Simulation summary

strontianite (SrCO3) | r2SCAN+rVV10 | net magnetization: 0.00 μB/atom
Si(CN2)2 [P-4n2] | DFT (PBE) | net magnetization: 0.00 μB/atom
Li5CuTe3 [P3m1] | HSEsol | calculated smallest direct gap: 2.70 eV | theoretical density: 4.18 g cm⁻³ | formation energy with respect to competing phases: 27 meV atom⁻¹
La2CuO4 [P6/mmm] | DFT (r2SCAN) | formation energy per atom: -2.57 eV per atom
Sr3Co3O8 [P-3] | r2SCAN+U | formation energy per atom: -1.97 eV per atom
NbMoCl8 [C2] | r2SCAN+rVV10 | formation energy per atom: -1.39 eV per atom
Cr3F8 [P-1] | r2SCAN+U | theoretical density: 3.40 g cm⁻³
LaB3C3 [Pm-3n] | DFT (r2SCAN) | theoretical density: 5.81 g cm⁻³ | formation energy with respect to competing phases: 306 meV atom⁻¹ | cohesive energy of the solid: 6.61 eV per atom
MgPd2Al [Fm-3m] | DFT (PBE) | mean atomic volume: 15.2 A^3/atom
HfPdGa [P-62m] | DFT (r2SCAN) | shear modulus G: 70 GPa | elastic modulus (E): 184 GPa
La2TiO2N2 [I4/mmm] | r2SCANh | mean atomic volume: 14.0 A^3/atom
Ba2Zn(BO3)2 [R-3m] | DFT (r2SCAN) | ε∞ (r2SCAN): 3.46